Calculated properties

We ran HSE06 on Li7Mg5Ni4Ag2 (Cm) and found that its density of electronic states g(E) within roughly 0.4 eV on either side of the Fermi level is 0.316 states/eV per atom.

When the niobium palladium silicide NbPdSi (Pnma) (+2% biaxial strain in the (001) plane) is calculated with mBEEF, the density of electronic states g(E) within roughly 0.4 eV on either side of the Fermi level is 0.526 states/eV per atom.

When the Co-Pt-Fe compound CoPt₄Fe₃ (I4/mmm) is calculated with PBEsol+SOC (remark: not the ground state; doubtful: the run may have ended in a false, metastable or unconverged electronic or spin state), the density of electronic states g(E) within roughly 0.4 eV on either side of the Fermi level is 1.151 states/eV per atom, the largest local magnetic moment (spin contribution) is 2.936 Bohr magnetons and the max. abs. orbital moment on a single atom is 0.078 Bohr magnetons.

We ran mBEEF on Ta2Ir5RuGe4 (I4/mmm) (+1.6% biaxial strain in the (001) plane) and found that its density of electronic states g(E) within roughly 0.4 eV on either side of the Fermi level is 0.534 states/eV per atom.

When SnY₄PTe₂ (Imma) is calculated with r2SCAN+rVV10, the density of electronic states g(E) within roughly 0.4 eV on either side of the Fermi level is 0.259 states/eV per atom.

We ran rVV10 on the niobium tin selenide Nb₂Sn₃Se₁₀ (C2/m) (on the lattice of Nb2Sn3S10) and found that its density of electronic states g(E) within roughly 0.4 eV on either side of the Fermi level is 0.341 states/eV per atom.

When CSi₇ (R-3m) is calculated with PBEsol, the density of electronic states g(E) within roughly 0.4 eV on either side of the Fermi level is 0.114 states/eV per atom.

We ran r2SCAN on the Ca-Co-In compound CaCoIn (Pnma) (at 0.5 GPa) and found that its density of electronic states g(E) within roughly 0.4 eV on either side of the Fermi level is 0.976 states/eV per atom.

We ran r2SCAN on TaCu6Al5 (Cmmm) (+0.8% biaxial strain in the (001) plane) and found that its density of electronic states g(E) within roughly 0.4 eV on either side of the Fermi level is 0.369 states/eV per atom, its E_strained − E_unstrained is 0.488 meV atom⁻¹ and its average of the two in-plane principal stresses (tension taken as positive) is 0.644 GPa.

We ran r2SCAN+rVV10 on the tin tungsten molybdenum selenide Sn₂WMoSe₈ (P3m1) (+2.25% shear strain between [0001] and [1-100]) and found that its density of electronic states g(E) within roughly 0.4 eV on either side of the Fermi level is 0.233 states/eV per atom.

When the Mg-Hf-Ti-Ag compound Mg₃HfTi₂Ag₆ (Cmmm) is calculated with SCAN, the density of electronic states g(E) within roughly 0.4 eV on either side of the Fermi level is 0.563 states/eV per atom, the spin polarisation near the Fermi level is 18.52 % and the largest local magnetic moment (spin contribution) is 1.002 Bohr magnetons.

We ran r2SCAN on the Ag-Au-Al compound Ag₃Au₅Al₆ (Amm2) (at 7.5 GPa) (remark: doubtful) and found that its density of electronic states g(E) within roughly 0.4 eV on either side of the Fermi level is 0.173 states/eV per atom.

When In₃AsSb₂ (P-3m1) is calculated with MN12-SX, the density of electronic states g(E) within roughly 0.4 eV on either side of the Fermi level is 0.472 states/eV per atom.

When Y₄Sb₃Bi (Cmmm) is calculated with rMS-RPBEl, the density of electronic states g(E) within roughly 0.4 eV on either side of the Fermi level is 0.137 states/eV per atom.

When the scandium tin nitride Sc₃SnN₂ (P6₃/mmc) is calculated with HISS, the density of electronic states g(E) within roughly 0.4 eV on either side of the Fermi level is 0.184 states/eV per atom, the Voigt–Reuss–Hill shear modulus is 110.8 GPa, the VRH-averaged elastic modulus E is 266.5 GPa, the elastic stiffness c11 is 307.3 GPa, the elastic stiffness c12 is 82.26 GPa and the elastic stiffness c13 is 65.82 GPa.

We ran HSE06 on Pd₈SbP₂ (C2/m) (-0.75% biaxial strain in the (100) plane) and found that its density of electronic states g(E) within roughly 0.4 eV on either side of the Fermi level is 0.283 states/eV per atom.

When W5Se6Te4 (P-3m1) is calculated with rVV10, the density of electronic states g(E) within roughly 0.4 eV on either side of the Fermi level is 0.471 states/eV per atom.

We ran AM05 on ordered Mo₀.₅W₀.₅Si₂ (P4/nmm) (+2% biaxial strain in the (001) plane) and found that its density of electronic states g(E) within roughly 0.4 eV on either side of the Fermi level is 0.118 states/eV per atom.

When Ti₄S₅Se₂Te (P3m1) is calculated with rev-vdW-DF2, the density of electronic states g(E) within roughly 0.4 eV on either side of the Fermi level is 0.616 states/eV per atom.

We ran WC on the titanium aluminum oxide TiAlO₃ (Pnma) and found that its density of electronic states g(E) within roughly 0.4 eV on either side of the Fermi level is 0.437 states/eV per atom, its spin polarisation near the Fermi level is 96.51 % and its largest local magnetic moment (spin contribution) is 0.816 Bohr magnetons.

We ran r2SCAN on Cd₆SSe₂Te₃ (C2/m) and found that its density of electronic states g(E) within roughly 0.4 eV on either side of the Fermi level is 0.186 states/eV per atom.

We ran PBEsol on CrGeO₄ (P-42₁m) (on the lattice of MoGeO4) and found that its density of electronic states g(E) within roughly 0.4 eV on either side of the Fermi level is 0.238 states/eV per atom, its spin polarisation near the Fermi level is 99.70 % and its largest local magnetic moment (spin contribution) is 2.077 Bohr magnetons.

When Ti5Se6Te4 (P-3m1) is calculated with r2SCAN+rVV10, the density of electronic states g(E) within roughly 0.4 eV on either side of the Fermi level is 0.421 states/eV per atom, the Voigt–Reuss–Hill shear modulus is 21.51 GPa, the VRH-averaged elastic modulus E is 53.09 GPa, the elastic stiffness c11 is 99.09 GPa, the elastic stiffness c12 is 24.40 GPa and the elastic stiffness c13 is 12.84 GPa.

When La3Pd4Cu4 (Immm) is calculated with OFR2, the density of electronic states g(E) within roughly 0.4 eV on either side of the Fermi level is 0.447 states/eV per atom.

When Ni2CoAuSe8 (C2/m) is calculated with optPBE-vdW, the density of electronic states g(E) within roughly 0.4 eV on either side of the Fermi level is 0.491 states/eV per atom.

We ran PBEsol on Hf3ZrC2 (R-3m) and found that its density of electronic states g(E) within roughly 0.4 eV on either side of the Fermi level is 0.528 states/eV per atom.

When Ga₅AlN₅As (P3m1) (at 12 GPa) is calculated with vdW-DF2, the density of electronic states g(E) within roughly 0.4 eV on either side of the Fermi level is 0.098 states/eV per atom.

When the Re-W-Cr compound ReWCr₁₀ (P-1) (+2% biaxial strain in the (001) plane) is calculated with BEEF-vdW, the density of electronic states g(E) within roughly 0.4 eV on either side of the Fermi level is 0.941 states/eV per atom.

We ran r2SCAN on the copper chromium tantalum sulfide Cu₂Cr₃TaS₈ (R-3m) (spins parallel) and found that its density of electronic states g(E) within roughly 0.4 eV on either side of the Fermi level is 0.117 states/eV per atom, its spin polarisation near the Fermi level is 17.29 % and its largest local magnetic moment (spin contribution) is 2.748 Bohr magnetons.

We ran r2SCAN on the Ni-Zn-Ag-Cu compound Ni₃ZnAg₂Cu₉ (Cm) and found that its density of electronic states g(E) within roughly 0.4 eV on either side of the Fermi level is 0.502 states/eV per atom.

When the scandium titanium nitride Sc₂TiN₃ (I4/mmm) is calculated with TM, the density of electronic states g(E) within roughly 0.4 eV on either side of the Fermi level is 0.233 states/eV per atom.

When the copper indium germanide Cu₉In₂Ge (P4/mmm) is calculated with HISS+SOC, the density of electronic states g(E) within roughly 0.4 eV on either side of the Fermi level is 0.242 states/eV per atom.